r²SCAN gives In substituting for Ir in La2RuIr3 (P63/mmc) (5.56% In) an average DOS within approximately ±0.4 eV of the Fermi level of 0.653 states/eV per atom.
GGA-PBEsol gives Fe2PtCo6 (C2/m) a crystal density of 10.90 g/cm^3, a mean nearest-neighbour (NN) spacing of 2.443 Å, a length of lattice vector a of 7.954 Å, a b-axis lattice constant of 3.541 Å, a c lattice constant of 7.544 Å and a lattice angle β of the conventional cell of 108.7 °.
LDA gives oxygen-site sulfur (site 4 of 8) in Mg₃Cd₂Zn₃O₈ (Cm, monoclinic) (1 in 16) a calculated width of the largest electronic gap close to E_F of 0.644 eV and a calculated E_gap (HOMO-LUMO) of 0.644 eV.
r2SCAN+D3(BJ) gives a neutral Ga vacancy (site 4 of 4) in ScGa4Al3N8 (Cm) (32-atom cell) a net spin magnetization integrated over the cell of 3 Bohr magnetons and a largest atomic spin magnetic moment of 0.575 Bohr magnetons.
r²SCAN predicts that chromium-site manganese in CrRh₂Sb (I4/mmm, tetragonal) (1 in 8) has a substitution energy of -0.5 eV.
HSE06 gives the (100) facet of BaSrSi (Pnma, orthorhombic) (4.2 Å film) a mean nearest-neighbour (NN) spacing of 3.340 Å, a geometric slab thickness excluding atomic radii of 2.957 Å and a shortest interatomic distance d_min of 3.305 Å.
r2SCAN+D3(BJ) predicts that a neutral missing silicon atom (site 2 of 5) in Si₅C₇ (Pmm2, orthorhombic) (48-atom cell, Si-rich) has an E_f of -0.9 eV.
GGA-PBEsol predicts that ZnAlGaSiAs₄ (I4̄, tetragonal) has an atomic volume of 22 A^3/atom.